With r²SCAN+rVV10, we obtain for ZrTe5 (space group Cmcm) (at 300 kelvin) a 3rd-order/2nd-order force ratio in percent for thermal displacements with classical statistics of 19, a % of heat-carrying phonon scattering from 4ph processes of 11 and a wave-like tunneling share of κ_L in percent of 4.
With r²SCAN, we obtain for SrAl2P2 (space group P63/mmc) (at 300 K) a 3rd-order/2nd-order force ratio in percent for thermal displacements with classical statistics of 17, a % of heat-carrying phonon scattering from 4ph processes of 5 and a wave-like tunneling share of κ_L in percent of 1.
Calculations on IrPtCaO6 (space group P-31c) (at 300 kelvin) with r²SCAN yield a 3rd-order/2nd-order force ratio in percent for thermal displacements with classical statistics of 14, a % of heat-carrying phonon scattering from 4ph processes of 4 and a wave-like tunneling share of κ_L in percent of 2.
With r²SCAN, we obtain for Al2Cu2Se3S (space group C2) (at 600 kelvin) a 3rd-order/2nd-order force ratio in percent for thermal displacements with classical statistics of 29, a % of heat-carrying phonon scattering from 4ph processes of 23 and a wave-like tunneling share of κ_L in percent of 6.
With r²SCAN, we obtain for Zn2CuF8 (space group C2/m) (at 300 kelvin) a 3rd-order/2nd-order force ratio in percent for thermal displacements with classical statistics of 21, a % of heat-carrying phonon scattering from 4ph processes of 23 and a wave-like tunneling share of κ_L in percent of 19.
With r²SCAN+U, we obtain for CoBiTeO6 (space group P-31c) (at 600 kelvin) a 3rd-order/2nd-order force ratio in percent for thermal displacements with classical statistics of 18, a % of heat-carrying phonon scattering from 4ph processes of 12 and a wave-like tunneling share of κ_L in percent of 12.
With r²SCAN+U, we obtain for VMgF4 (space group Cmmm) (at 600 kelvin) a 3rd-order/2nd-order force ratio in percent for thermal displacements with classical statistics of 29, a % of heat-carrying phonon scattering from 4ph processes of 19 and a wave-like tunneling share of κ_L in percent of 7.
With r²SCAN+rVV10, we obtain for In2BiSe4 (space group P4/nnc) (at 300 kelvin) a 3rd-order/2nd-order force ratio in percent for thermal displacements with classical statistics of 19, a % of heat-carrying phonon scattering from 4ph processes of 11 and a wave-like tunneling share of κ_L in percent of 7.